Calculated properties

Ti2TcFe [Fm-3m, No. 225]; r²SCAN; magnetic moment 0.12 μB per atom